{"formula": "tantalum mercury carbide (Ta2HgC)", "sg": "No. 194", "xc": "r2SCAN+rVV10", "net moment [μB/atom]": 0.00}
{"formula": "Nb3Ga2B4", "sg": "Immm", "xc": "DFT (r2SCAN)", "shear modulus [GPa]": 136, "Young's modulus [GPa]": 336}
{"formula": "Mg5Mn2O8", "sg": "Immm", "xc": "r2SCAN+U", "shear modulus [GPa]": 103, "Young's modulus [GPa]": 251}
{"formula": "zinc indium nitride (Zn3In3N4)", "sg": "No. 160", "xc": "DFT (r2SCAN)", "calculated band gap [eV]": 0.00}
{"formula": "Hf4GaSn2N2", "sg": "P-6m2", "case": "(0001) surface", "xc": "DFT (r2SCAN)", "remark": "on (0001), next to Sn", "barrier to splitting gaseous H2 in r2SCAN [eV]": 1.09, "transition-state energy for splitting H2 in r2SCAN [eV]": 1.09, "energy of H2's fragments side by side in r2SCAN [eV]": 0.58}
{"formula": "Mn2Ru3Si", "sg": "Immm", "xc": "DFT (r2SCAN)", "net moment [μB/atom]": 0.00}
{"formula": "Li4WO5", "sg": "P-1", "xc": "DFT (r2SCAN)", "share of the positive part of the expansion at 300 K that modes with a negative Grüneisen parameter cancel, by r2SCAN [%]": 0.00}
{"formula": "cadmium zinc telluride (CdZnTe2)", "sg": "No. 33", "xc": "r2SCAN+rVV10", "volume [Å³/atom]": 31.2}